Relaxed structures from a DFT study of Si3H8 adsorbed on Ni/Si-terminated NiSi(111) precovered with 1.9 Me-amd per nm²

They can include metastable forms and reference structures, such as a clean host or a free molecule. Learned potentials proposed many of the starting structures, and made any amorphous part.

A slab (C12H35N6Ni56Si67), relaxed in rev-vdW-DF2 with the first 68 atoms held:
176
Lattice="12.7812 0 0 -2.3901 12.0786 0 0 0 30" pbc="T T F"
Si 12.391 1.375 6
Si 5.402 4.395 6
Si 11.195 7.415 6
Si 4.207 10.434 6
Ni 7.761 0.351 6.214
Ni 0.773 3.371 6.214
Ni 6.566 6.391 6.214
Ni -0.422 9.41 6.214
Si 2.795 2.331 6.349
Si 8.588 5.351 6.349
Si 1.6 8.37 6.349
Si 7.393 11.39 6.349
Si 8.068 2.721 6.425
Si 1.08 5.741 6.425
Si 6.873 8.76 6.425
Si -0.115 11.78 6.425
Ni 10.09 1.681 6.56
Ni 3.102 4.701 6.56
Ni 8.895 7.721 6.56
Ni 1.907 10.74 6.56
Si 5.46 0.657 6.774
Si 11.253 3.677 6.774
Si 4.265 6.697 6.774
Si 10.058 9.716 6.774
Ni 4.741 2.824 7.511
Ni 10.534 5.844 7.511
Ni 3.546 8.863 7.511
Ni 9.339 11.883 7.511
Ni 1.213 1.257 7.78
Ni 7.007 4.277 7.78
Ni 0.018 7.296 7.78
Ni 5.811 10.316 7.78
Si 7.483 0.404 8.517
Si 0.494 3.424 8.517
Si 6.288 6.443 8.517
Si -0.701 9.463 8.517
Ni 8.646 2.4 8.731
Ni 1.658 5.42 8.731
Ni 7.451 8.439 8.731
Ni 0.463 11.459 8.731
Si 10.668 1.36 8.866
Si 3.16 1.75 8.942
Si 3.68 4.379 8.866
Si 8.953 4.77 8.942
Si 9.473 7.399 8.866
Si 1.965 7.789 8.942
Si 2.485 10.419 8.866
Si 7.758 10.809 8.942
Ni 5.182 0.71 9.077
Ni 10.975 3.73 9.077
Ni 3.987 6.749 9.077
Ni 9.78 9.769 9.077
Si 6.345 2.706 9.291
Si -0.643 5.725 9.291
Si 5.15 8.745 9.291
Si -1.838 11.765 9.291
Ni -0.167 1.853 10.028
Ni 5.627 4.873 10.028
Ni -1.362 7.892 10.028
Ni 4.432 10.912 10.028
Ni 9.087 0.286 10.296
Ni 2.099 3.305 10.296
Ni 7.892 6.325 10.296
Ni 0.903 9.345 10.296
Si 8.368 2.453 11.033
Si 1.38 5.472 11.033
Si 7.173 8.492 11.033
Si 0.185 11.512 11.033
Ni 9.557 4.46 11.246
Ni 3.713 1.444 11.275
Ni 2.511 7.498 11.275
Ni 8.319 10.501 11.266
Si 5.761 0.392 11.405
Si 11.045 0.768 11.435
Si 11.587 3.405 11.394
Si 4.529 6.422 11.391
Si 10.334 9.43 11.407
Si 2.83 9.873 11.444
Si 4.026 3.824 11.462
Si 9.845 6.824 11.453
Ni 4.816 8.775 11.504
Ni -2.117 11.77 11.547
Ni 6.063 2.742 11.607
Ni -0.922 5.764 11.598
Si 7.273 4.706 11.691
Si 1.406 1.734 11.831
Si 0.224 7.78 11.777
Si 6.028 10.767 11.87
Ni 7.715 0.871 12.594
Ni 0.731 3.941 12.599
Ni 6.426 6.917 12.603
Ni -0.572 10.009 12.706
Ni 9.99 2.328 12.807
Ni 8.669 8.292 12.84
Ni 1.747 11.425 12.83
Ni 3.016 5.429 12.878
Si 9.139 4.303 13.618
Si 8.108 10.445 13.625
Ni 11.62 0.42 13.659
Si 3.368 1.404 13.659
Ni 4.5 3.446 13.668
Ni 10.218 6.382 13.685
Si 2.158 7.427 13.666
Si 5.405 8.618 13.712
Ni 3.302 9.498 13.662
Ni 6.832 4.432 13.807
Si 10.613 8.695 13.858
Si 6.341 2.236 14.02
Si 11.907 2.863 13.962
Si -0.552 5.372 13.972
Ni -0.18 7.638 13.958
Si 3.713 11.861 13.95
Ni 1.075 1.745 14.131
Si 4.998 5.743 14.066
Si -1.498 11.539 14.142
Si 9.402 0.685 14.23
Si 7.955 6.449 14.2
Si 1.076 9.679 14.227
Ni 5.787 10.828 14.185
Si 2.334 3.716 14.293
H 2.271 4.212 15.711
H 9.886 2.964 15.873
N 5.153 6.255 15.879
N -1.443 10.832 15.943
N 9.174 1.004 16.006
H 3.065 6.343 15.954
N 7.493 6.668 15.977
N 0.794 10.106 15.992
H 9.364 11.506 16.091
H 9.472 7.307 16.201
N 5.897 10.965 16.184
H 5.074 9.059 16.34
H 2.859 10.135 16.25
Si 0.814 2.226 16.38
C 9.515 2.274 16.64
C 6.295 6.434 16.564
C -0.404 10.294 16.587
C 10.048 10.854 16.65
C 3.903 6.217 16.653
H 9.601 9.844 16.678
H 3.78 0.943 16.808
C 8.65 6.955 16.842
C 6.349 12.048 16.777
C 1.969 9.902 16.852
C 5.557 9.8 16.989
H -0.145 1.301 17.099
H 8.627 2.738 17.105
H 11.418 4.568 17.224
H 3.763 5.254 17.17
H 2.06 8.857 17.198
H 0.877 5.431 17.301
H 10.308 2.16 17.396
H 9.014 6.056 17.366
H 3.864 7.036 17.386
H 6.462 9.332 17.421
Si 0.066 4.185 17.488
Si 2.817 1.8 17.581
H 8.415 7.74 17.579
H 1.944 10.585 17.714
H 10.152 11.248 17.669
H 4.86 10.039 17.811
H 3.58 3.033 17.978
C -0.592 9.82 18.005
C 6.239 6.336 18.069
H -1.507 9.212 18.068
C 8.84 0.125 18.272
H 0.244 9.201 18.338
H 5.494 5.592 18.374
H 7.207 6.036 18.483
H 5.958 7.295 18.535
H 9.875 0.367 18.559
H 8.211 0.961 18.613
H -0.705 10.665 18.703
H 6.145 11.302 18.808
H 2.549 1.066 18.871
H 0.125 3.872 18.963

A slab (C12H35N6Ni56Si67), relaxed in rev-vdW-DF2 with the first 68 atoms held:
176
Lattice="12.7812 0 0 -2.3901 12.0786 0 0 0 30" pbc="T T F"
Si 12.391 1.375 6
Si 5.402 4.395 6
Si 11.195 7.415 6
Si 4.207 10.434 6
Ni 7.761 0.351 6.214
Ni 0.773 3.371 6.214
Ni 6.566 6.391 6.214
Ni -0.422 9.41 6.214
Si 2.795 2.331 6.349
Si 8.588 5.351 6.349
Si 1.6 8.37 6.349
Si 7.393 11.39 6.349
Si 8.068 2.721 6.425
Si 1.08 5.741 6.425
Si 6.873 8.76 6.425
Si -0.115 11.78 6.425
Ni 10.09 1.681 6.56
Ni 3.102 4.701 6.56
Ni 8.895 7.721 6.56
Ni 1.907 10.74 6.56
Si 5.46 0.657 6.774
Si 11.253 3.677 6.774
Si 4.265 6.697 6.774
Si 10.058 9.716 6.774
Ni 4.741 2.824 7.511
Ni 10.534 5.844 7.511
Ni 3.546 8.863 7.511
Ni 9.339 11.883 7.511
Ni 1.213 1.257 7.78
Ni 7.007 4.277 7.78
Ni 0.018 7.296 7.78
Ni 5.811 10.316 7.78
Si 7.483 0.404 8.517
Si 0.494 3.424 8.517
Si 6.288 6.443 8.517
Si -0.701 9.463 8.517
Ni 8.646 2.4 8.731
Ni 1.658 5.42 8.731
Ni 7.451 8.439 8.731
Ni 0.463 11.459 8.731
Si 10.668 1.36 8.866
Si 3.16 1.75 8.942
Si 3.68 4.379 8.866
Si 8.953 4.77 8.942
Si 9.473 7.399 8.866
Si 1.965 7.789 8.942
Si 2.485 10.419 8.866
Si 7.758 10.809 8.942
Ni 5.182 0.71 9.077
Ni 10.975 3.73 9.077
Ni 3.987 6.749 9.077
Ni 9.78 9.769 9.077
Si 6.345 2.706 9.291
Si -0.643 5.725 9.291
Si 5.15 8.745 9.291
Si -1.838 11.765 9.291
Ni -0.167 1.853 10.028
Ni 5.627 4.873 10.028
Ni -1.362 7.892 10.028
Ni 4.432 10.912 10.028
Ni 9.087 0.286 10.296
Ni 2.099 3.305 10.296
Ni 7.892 6.325 10.296
Ni 0.903 9.345 10.296
Si 8.368 2.453 11.033
Si 1.38 5.472 11.033
Si 7.173 8.492 11.033
Si 0.185 11.512 11.033
Ni 3.729 1.423 11.22
Ni 8.317 10.504 11.24
Ni 9.519 4.48 11.29
Ni 2.512 7.488 11.266
Si 5.774 0.393 11.397
Si 11.547 3.389 11.406
Si 4.563 6.412 11.428
Si 9.837 6.848 11.383
Si 10.36 9.456 11.406
Si 2.837 9.865 11.433
Si 11.025 0.785 11.47
Si 4.022 3.802 11.494
Ni -0.937 5.745 11.532
Ni 4.847 8.771 11.542
Ni 6.052 2.748 11.577
Ni -2.13 11.797 11.557
Si 1.441 1.734 11.803
Si 7.215 4.744 11.787
Si 0.211 7.772 11.886
Si 6.021 10.781 11.868
Ni 0.735 3.923 12.531
Ni 7.708 0.922 12.619
Ni 6.512 6.95 12.6
Ni 9.951 2.365 12.841
Ni 8.754 8.39 12.773
Ni -0.594 9.967 12.778
Ni 1.751 11.438 12.83
Ni 2.954 5.396 12.856
Ni 10.356 6.415 13.546
Si 3.44 1.456 13.596
Si 2.261 7.47 13.638
Ni 3.359 9.562 13.631
Si 8.081 10.485 13.603
Ni 11.556 0.511 13.709
Ni 4.556 3.544 13.713
Si 9.148 4.384 13.662
Si -0.442 5.419 13.84
Si -1.572 11.675 13.842
Si 5.322 8.485 13.857
Si 3.709 11.929 13.922
Ni 1.102 1.787 14.02
Si 6.505 2.448 13.951
Si 11.905 2.899 13.973
Ni 6.863 4.727 13.998
Si 4.899 5.909 14.029
Si 10.523 8.656 14.143
Si 8.218 6.685 14.22
Ni -0.101 7.746 14.183
Si 1.172 9.699 14.245
Ni 5.748 10.796 14.161
Si 9.355 0.674 14.268
Si 2.35 3.659 14.312
N 9.87 8.945 15.902
H 1.48 11.954 15.921
N 9.045 0.994 16.031
H 10.147 2.768 15.982
N 8.219 7.233 15.98
N 1.052 9.917 16.044
H -1.383 10.355 16.127
N 0 7.868 16.182
N 5.637 11.012 16.158
H 7.237 5.434 16.378
H 11.474 6.259 16.412
C 8.862 8.297 16.509
H 3.975 9.772 16.547
H 2.903 5.53 16.575
H 5.54 8.98 16.614
C 10.475 10.062 16.639
H 9.815 10.947 16.648
H 4.747 1.998 16.716
C 9.494 2.225 16.678
C 1.406 11.177 16.695
C 8.378 0.05 16.755
C 0.614 8.86 16.787
H 8.647 2.889 16.923
H -0.181 3.586 16.936
C 7.387 6.408 16.871
C 5.019 9.914 16.88
C -0.529 6.778 16.989
H 6.383 6.837 17.033
H 0.253 6.036 17.232
H 2.377 11.136 17.22
H 1.33 1.698 17.291
H 0.628 11.492 17.409
H 10.077 2.021 17.591
Si 2.877 4.487 17.649
Si 0.984 3.086 17.725
Si 4.752 3.079 17.741
H 6.06 3.805 17.674
H 10.726 9.779 17.672
H 7.883 6.234 17.838
H 8.333 9.901 17.834
H -0.976 7.133 17.934
C 8.407 8.805 17.857
H 5.048 10.023 17.974
H 7.425 8.407 18.126
C 8.074 0.373 18.197
H 7.715 1.408 18.278
C 0.867 8.859 18.274
H 1.681 9.542 18.538
H 1.138 7.85 18.611
H 4.914 11.798 18.614
H 9.116 8.537 18.657
H 8.977 0.293 18.826
H -0.027 9.169 18.841
H 2.897 5.246 18.957
H 4.7 2.422 19.094
H 0.547 3.005 19.166

A slab (C12H35N6Ni56Si67), relaxed in rev-vdW-DF2 with the first 68 atoms held:
176
Lattice="12.7812 0 0 -2.3901 12.0786 0 0 0 30" pbc="T T F"
Si 12.391 1.375 6
Si 5.402 4.395 6
Si 11.195 7.415 6
Si 4.207 10.434 6
Ni 7.761 0.351 6.214
Ni 0.773 3.371 6.214
Ni 6.566 6.391 6.214
Ni -0.422 9.41 6.214
Si 2.795 2.331 6.349
Si 8.588 5.351 6.349
Si 1.6 8.37 6.349
Si 7.393 11.39 6.349
Si 8.068 2.721 6.425
Si 1.08 5.741 6.425
Si 6.873 8.76 6.425
Si -0.115 11.78 6.425
Ni 10.09 1.681 6.56
Ni 3.102 4.701 6.56
Ni 8.895 7.721 6.56
Ni 1.907 10.74 6.56
Si 5.46 0.657 6.774
Si 11.253 3.677 6.774
Si 4.265 6.697 6.774
Si 10.058 9.716 6.774
Ni 4.741 2.824 7.511
Ni 10.534 5.844 7.511
Ni 3.546 8.863 7.511
Ni 9.339 11.883 7.511
Ni 1.213 1.257 7.78
Ni 7.007 4.277 7.78
Ni 0.018 7.296 7.78
Ni 5.811 10.316 7.78
Si 7.483 0.404 8.517
Si 0.494 3.424 8.517
Si 6.288 6.443 8.517
Si -0.701 9.463 8.517
Ni 8.646 2.4 8.731
Ni 1.658 5.42 8.731
Ni 7.451 8.439 8.731
Ni 0.463 11.459 8.731
Si 10.668 1.36 8.866
Si 3.16 1.75 8.942
Si 3.68 4.379 8.866
Si 8.953 4.77 8.942
Si 9.473 7.399 8.866
Si 1.965 7.789 8.942
Si 2.485 10.419 8.866
Si 7.758 10.809 8.942
Ni 5.182 0.71 9.077
Ni 10.975 3.73 9.077
Ni 3.987 6.749 9.077
Ni 9.78 9.769 9.077
Si 6.345 2.706 9.291
Si -0.643 5.725 9.291
Si 5.15 8.745 9.291
Si -1.838 11.765 9.291
Ni -0.167 1.853 10.028
Ni 5.627 4.873 10.028
Ni -1.362 7.892 10.028
Ni 4.432 10.912 10.028
Ni 9.087 0.286 10.296
Ni 2.099 3.305 10.296
Ni 7.892 6.325 10.296
Ni 0.903 9.345 10.296
Si 8.368 2.453 11.033
Si 1.38 5.472 11.033
Si 7.173 8.492 11.033
Si 0.185 11.512 11.033
Ni 3.746 1.42 11.215
Ni 9.507 4.464 11.268
Ni 2.51 7.491 11.275
Ni 8.328 10.5 11.28
Si 5.782 0.378 11.398
Si 11.536 3.39 11.403
Si 4.541 6.406 11.406
Si 9.831 6.843 11.383
Si 10.387 9.475 11.373
Si 2.848 9.857 11.42
Si 11.034 0.779 11.466
Ni 6.04 2.727 11.543
Si 4.022 3.8 11.467
Ni -0.938 5.757 11.552
Ni 4.839 8.757 11.553
Ni -2.108 11.821 11.574
Si 1.462 1.727 11.764
Si 7.197 4.737 11.872
Si 0.213 7.774 11.864
Si 6.009 10.774 11.878
Ni 0.705 3.907 12.518
Ni 7.7 0.911 12.616
Ni 6.493 6.942 12.599
Ni -0.484 9.995 12.646
Ni 9.962 2.346 12.838
Ni 2.918 5.36 12.849
Ni 8.749 8.372 12.807
Ni 1.771 11.416 12.79
Ni 10.303 6.438 13.55
Si 3.439 1.383 13.611
Si 9.185 4.391 13.626
Ni 3.28 9.511 13.643
Si 8.034 10.454 13.621
Ni 11.576 0.424 13.703
Ni 4.505 3.491 13.679
Si 2.213 7.44 13.663
Ni 1.08 1.593 13.931
Si 6.472 2.43 13.883
Si -0.59 5.292 13.885
Si 4.864 5.878 13.939
Si 5.269 8.469 13.863
Si 10.65 8.916 13.887
Si 3.695 11.897 13.939
Si 11.933 2.794 14.016
Si 9.361 0.664 14.242
Si 2.272 3.523 14.244
Ni 6.879 4.75 14.18
Si 8.154 6.673 14.235
Ni -0.134 7.663 14.222
Ni 5.73 10.778 14.193
Si -1.636 11.365 14.158
Si 1.08 9.759 14.279
H -1.256 8.271 15.199
H 9.581 2.993 15.889
N 9.153 0.954 16.023
N 8.026 6.936 16.027
H 8.866 8.846 15.955
N 0.979 10.431 16
N -1.239 11.215 16.02
N 6.799 4.989 16.169
H 2.897 9.638 16.166
N 5.877 10.911 16.207
H 9.486 11.519 16.223
H 5.305 3.536 16.3
Si 0.418 6.989 16.355
H 5.029 9.011 16.42
H 2.941 4.935 16.602
C -0.073 10.989 16.628
C 9.575 2.204 16.652
C 8.757 8.022 16.674
C 7.415 5.975 16.778
C 2.219 10.26 16.764
C 10.39 11.612 16.844
C 6.364 11.983 16.792
H 10.464 5.262 16.915
H 3.663 7.233 16.865
H 2.726 11.228 16.932
C 6.034 4.028 16.958
H 9.768 7.71 16.997
C 5.49 9.783 17.047
H 10.592 2.143 17.077
Si 2.535 6.279 17.124
H 0.063 0.587 17.165
H -0.32 3.944 17.248
H 0.188 8.119 17.349
H 8.871 2.511 17.441
H 6.685 3.238 17.378
Si -0.897 5.319 17.4
H 8.214 8.412 17.547
H 6.361 9.319 17.543
H 2.039 9.753 17.725
H 10.285 10.954 17.721
H 5.473 4.506 17.777
H 4.767 10.07 17.829
C 0.108 11.391 18.07
H 1.071 11.902 18.198
C 8.902 0.014 18.289
C 7.491 6.085 18.28
H -0.679 12.069 18.406
H 9.768 0.631 18.559
H 2.44 6.149 18.622
H 8.494 6.404 18.593
H 8.009 0.485 18.735
H 6.766 6.826 18.658
H 0.114 10.505 18.726
H 6.63 11.107 18.75
H 7.275 5.127 18.76
H -0.972 5.592 18.881

A slab (C12H35N6Ni56Si67), relaxed in rev-vdW-DF2 with the first 68 atoms held:
176
Lattice="12.7812 0 0 -2.3901 12.0786 0 0 0 30" pbc="T T F"
Si 12.391 1.375 6
Si 5.402 4.395 6
Si 11.195 7.415 6
Si 4.207 10.434 6
Ni 7.761 0.351 6.214
Ni 0.773 3.371 6.214
Ni 6.566 6.391 6.214
Ni -0.422 9.41 6.214
Si 2.795 2.331 6.349
Si 8.588 5.351 6.349
Si 1.6 8.37 6.349
Si 7.393 11.39 6.349
Si 8.068 2.721 6.425
Si 1.08 5.741 6.425
Si 6.873 8.76 6.425
Si -0.115 11.78 6.425
Ni 10.09 1.681 6.56
Ni 3.102 4.701 6.56
Ni 8.895 7.721 6.56
Ni 1.907 10.74 6.56
Si 5.46 0.657 6.774
Si 11.253 3.677 6.774
Si 4.265 6.697 6.774
Si 10.058 9.716 6.774
Ni 4.741 2.824 7.511
Ni 10.534 5.844 7.511
Ni 3.546 8.863 7.511
Ni 9.339 11.883 7.511
Ni 1.213 1.257 7.78
Ni 7.007 4.277 7.78
Ni 0.018 7.296 7.78
Ni 5.811 10.316 7.78
Si 7.483 0.404 8.517
Si 0.494 3.424 8.517
Si 6.288 6.443 8.517
Si -0.701 9.463 8.517
Ni 8.646 2.4 8.731
Ni 1.658 5.42 8.731
Ni 7.451 8.439 8.731
Ni 0.463 11.459 8.731
Si 10.668 1.36 8.866
Si 3.16 1.75 8.942
Si 3.68 4.379 8.866
Si 8.953 4.77 8.942
Si 9.473 7.399 8.866
Si 1.965 7.789 8.942
Si 2.485 10.419 8.866
Si 7.758 10.809 8.942
Ni 5.182 0.71 9.077
Ni 10.975 3.73 9.077
Ni 3.987 6.749 9.077
Ni 9.78 9.769 9.077
Si 6.345 2.706 9.291
Si -0.643 5.725 9.291
Si 5.15 8.745 9.291
Si -1.838 11.765 9.291
Ni -0.167 1.853 10.028
Ni 5.627 4.873 10.028
Ni -1.362 7.892 10.028
Ni 4.432 10.912 10.028
Ni 9.087 0.286 10.296
Ni 2.099 3.305 10.296
Ni 7.892 6.325 10.296
Ni 0.903 9.345 10.296
Si 8.368 2.453 11.033
Si 1.38 5.472 11.033
Si 7.173 8.492 11.033
Si 0.185 11.512 11.033
Ni 3.729 1.422 11.214
Ni 9.54 4.471 11.242
Ni 2.507 7.481 11.259
Ni 8.306 10.499 11.273
Si 5.765 0.392 11.385
Si 11.561 3.393 11.401
Si 4.51 6.398 11.407
Si 10.337 9.44 11.409
Si 2.837 9.853 11.431
Si 11.032 0.783 11.452
Si 4.014 3.799 11.508
Ni -0.96 5.755 11.544
Si 9.825 6.845 11.456
Ni 4.821 8.759 11.504
Ni 6.061 2.75 11.607
Ni -2.12 11.802 11.591
Si 7.265 4.713 11.707
Si 1.44 1.734 11.795
Si 0.221 7.752 11.877
Si 6.01 10.78 11.87
Ni 0.724 3.924 12.529
Ni 7.699 0.895 12.591
Ni 6.421 6.928 12.605
Ni -0.506 9.951 12.609
Ni 9.973 2.372 12.809
Ni 1.747 11.397 12.808
Ni 2.994 5.383 12.949
Ni 8.702 8.359 12.857
Si 3.397 1.371 13.592
Si 9.164 4.361 13.634
Si 2.255 7.448 13.635
Ni 3.366 9.516 13.648
Ni 11.531 0.482 13.684
Ni 4.493 3.458 13.735
Ni 10.216 6.454 13.697
Si 5.464 8.663 13.706
Si 8.056 10.478 13.66
Ni 6.848 4.462 13.841
Si -0.558 5.394 13.85
Si 10.661 8.844 13.93
Si 3.694 11.878 13.899
Ni 1.065 1.612 13.996
Si 6.351 2.257 14.016
Si 11.936 2.853 13.991
Si -1.724 11.422 13.977
Si 5 5.751 14.071
Si 7.942 6.504 14.211
Ni -0.086 7.719 14.176
Si 1.153 9.687 14.229
Ni 5.753 10.871 14.194
Si 9.354 0.741 14.25
Si 2.283 3.534 14.278
N 5.097 6.347 15.853
N 7.416 6.879 15.946
H 1.87 11.84 15.905
N 9.032 1.131 15.997
H 10.258 2.826 15.992
H 3.114 5.686 15.965
N 0.89 9.999 15.999
H 9.455 7.243 16.191
N -0.059 7.904 16.185
N 5.569 11.179 16.161
H -0.865 5.983 16.376
H 4.775 9.267 16.368
C 6.192 6.763 16.514
C 9.468 2.381 16.613
C 3.826 6.247 16.586
C 1.21 11.292 16.591
C 8.313 0.235 16.725
H 4.505 1.997 16.663
H 8.64 3.111 16.675
H 0.301 11.904 16.732
H 3.388 7.247 16.765
C 8.534 7.342 16.783
C 0.353 9.01 16.766
H 0.357 0.592 16.992
C -0.52 6.8 17.023
C 4.847 10.191 16.954
H 8.424 8.407 17.051
H 3.813 10.512 17.177
H 1.461 4.17 17.361
H 3.941 5.712 17.538
H 9.89 2.212 17.615
H 1.732 11.194 17.555
H 0.289 6.402 17.661
H 8.647 6.736 17.695
H -1.366 7.089 17.671
H 5.362 9.972 17.904
Si 4.181 2.539 18.012
C 6.075 7.087 17.983
C 7.945 0.595 18.141
H 7.627 1.645 18.196
Si 0.487 1.26 18.319
Si 1.923 3.118 18.316
H 5.07 3.718 18.274
H 5.057 7.369 18.261
H 6.74 7.909 18.265
C 0.28 9.242 18.253
H -0.261 10.175 18.469
H 4.738 12.05 18.517
H 6.358 6.205 18.586
H 1.291 9.35 18.678
H 8.809 0.478 18.817
H 11.912 1.673 18.803
H -0.221 8.424 18.775
H 4.517 1.509 19.052
H 1.022 0.272 19.314
H 1.836 3.698 19.703

A slab (C12H35N6Ni56Si67), relaxed in rev-vdW-DF2 with the first 68 atoms held:
176
Lattice="12.7812 0 0 -2.3901 12.0786 0 0 0 30" pbc="T T F"
Si 12.391 1.375 6
Si 5.402 4.395 6
Si 11.195 7.415 6
Si 4.207 10.434 6
Ni 7.761 0.351 6.214
Ni 0.773 3.371 6.214
Ni 6.566 6.391 6.214
Ni -0.422 9.41 6.214
Si 2.795 2.331 6.349
Si 8.588 5.351 6.349
Si 1.6 8.37 6.349
Si 7.393 11.39 6.349
Si 8.068 2.721 6.425
Si 1.08 5.741 6.425
Si 6.873 8.76 6.425
Si -0.115 11.78 6.425
Ni 10.09 1.681 6.56
Ni 3.102 4.701 6.56
Ni 8.895 7.721 6.56
Ni 1.907 10.74 6.56
Si 5.46 0.657 6.774
Si 11.253 3.677 6.774
Si 4.265 6.697 6.774
Si 10.058 9.716 6.774
Ni 4.741 2.824 7.511
Ni 10.534 5.844 7.511
Ni 3.546 8.863 7.511
Ni 9.339 11.883 7.511
Ni 1.213 1.257 7.78
Ni 7.007 4.277 7.78
Ni 0.018 7.296 7.78
Ni 5.811 10.316 7.78
Si 7.483 0.404 8.517
Si 0.494 3.424 8.517
Si 6.288 6.443 8.517
Si -0.701 9.463 8.517
Ni 8.646 2.4 8.731
Ni 1.658 5.42 8.731
Ni 7.451 8.439 8.731
Ni 0.463 11.459 8.731
Si 10.668 1.36 8.866
Si 3.16 1.75 8.942
Si 3.68 4.379 8.866
Si 8.953 4.77 8.942
Si 9.473 7.399 8.866
Si 1.965 7.789 8.942
Si 2.485 10.419 8.866
Si 7.758 10.809 8.942
Ni 5.182 0.71 9.077
Ni 10.975 3.73 9.077
Ni 3.987 6.749 9.077
Ni 9.78 9.769 9.077
Si 6.345 2.706 9.291
Si -0.643 5.725 9.291
Si 5.15 8.745 9.291
Si -1.838 11.765 9.291
Ni -0.167 1.853 10.028
Ni 5.627 4.873 10.028
Ni -1.362 7.892 10.028
Ni 4.432 10.912 10.028
Ni 9.087 0.286 10.296
Ni 2.099 3.305 10.296
Ni 7.892 6.325 10.296
Ni 0.903 9.345 10.296
Si 8.368 2.453 11.033
Si 1.38 5.472 11.033
Si 7.173 8.492 11.033
Si 0.185 11.512 11.033
Ni 3.728 1.453 11.248
Ni 9.541 4.47 11.244
Ni 8.321 10.474 11.237
Ni 2.524 7.492 11.287
Si 5.74 0.384 11.389
Si 11.521 3.386 11.408
Si 4.533 6.414 11.414
Si 10.348 9.412 11.44
Si 2.846 9.859 11.425
Si 11.02 0.764 11.457
Si 4.023 3.825 11.478
Si 9.853 6.807 11.499
Ni 4.852 8.771 11.523
Ni 6.045 2.753 11.592
Ni -0.914 5.744 11.603
Ni -2.123 11.779 11.584
Si 1.45 1.702 11.73
Si 7.276 4.713 11.705
Si 0.231 7.774 11.768
Si 6.024 10.792 11.805
Ni 7.653 0.89 12.548
Ni 0.643 3.89 12.588
Ni 6.449 6.913 12.618
Ni -0.492 9.963 12.616
Ni 1.774 11.406 12.804
Ni 9.945 2.306 12.854
Ni 2.988 5.391 12.91
Ni 8.723 8.32 12.87
Si 3.381 1.351 13.64
Ni 3.379 9.432 13.604
Si 7.947 10.39 13.621
Ni 11.476 0.399 13.678
Ni 4.447 3.437 13.731
Si 9.223 4.347 13.652
Si 2.158 7.408 13.673
Ni 6.858 4.425 13.819
Ni 10.355 6.422 13.757
Si 5.482 8.608 13.765
Ni 1.062 1.474 13.875
Si 6.312 2.213 13.913
Si 11.897 2.672 14.006
Si -0.189 5.55 14.034
Ni -0.124 7.785 13.961
Si 10.657 8.831 14.003
Ni 5.593 10.8 14.017
Si -1.817 11.327 13.997
Si 5.011 5.713 14.067
Si 9.289 0.542 14.221
Si 2.221 3.6 14.212
Si 8.021 6.448 14.191
Si 1.217 9.716 14.246
Si 3.505 11.721 14.248
N 11.933 3.447 15.594
C 0.152 4.546 15.73
N 1.525 4.008 15.776
N 5.153 6.338 15.834
N 7.5 6.753 15.94
H 3.151 5.732 16.015
N 1.134 10.301 16.002
N 2.958 11.819 16.041
H 10.253 2.43 16.29
H 9.56 6.817 16.273
H -0.228 8.742 16.291
H 7.184 0.678 16.374
H 10.119 4.194 16.448
C 10.826 3.341 16.523
C 6.257 6.759 16.477
H 8.398 10.394 16.478
C 3.883 6.331 16.574
C 1.878 11.258 16.6
H 3.476 7.355 16.673
H 2.867 2.782 16.819
H -1.097 5.935 16.847
C 8.637 7.073 16.817
C 0.091 9.658 16.813
C 6.21 0.587 16.878
C -0.11 5.456 16.927
H 0.648 6.255 16.929
H -0.802 10.299 16.918
H 5.797 1.602 17.003
C 1.885 3.257 16.975
H 8.686 8.151 17.045
H 1.15 2.457 17.194
H 9.972 0.446 17.398
H 11.174 3.264 17.567
H 3.997 5.88 17.571
Si 7.981 11.124 17.711
H 8.611 6.492 17.751
H 0.467 9.374 17.808
H 6.387 0.13 17.863
H 1.965 3.913 17.861
H -0.06 4.924 17.891
C 6.099 7.259 17.891
H 5.158 7.808 18.002
C 1.457 11.718 17.975
H 0.364 11.727 18.057
H 4.208 0.651 18.18
H 6.912 7.932 18.174
H 6.809 10.425 18.33
H 10.914 8.208 18.503
H 6.086 6.421 18.608
H -1.877 11.896 18.739
H 1.844 11.052 18.765
Si 9.745 11.101 19.262
Si 10.459 8.916 19.739
H 9.323 8.134 20.321
H 9.324 11.736 20.553
H -1.195 8.9 20.722
